Simulation summary

| Compound | Theory | Remark | n-type barrier height [eV] | p-type barrier height [eV] |
|---|---|---|---|---|
| CdF₂(111) covered by TiW(100) [bcc (100)], lattice match 2 | r²SCAN+rVV10 with HSE06 band edges | this method failed a lab check: a barrier's change between two metals on one substrate | 0.292 | 4.93 |
| MgO(100) covered by Zr₃O(0001) | r²SCAN+rVV10 with HSE06 band edges | this method failed a lab check: a barrier's change between two metals on one substrate | 2.09 | 4.60 |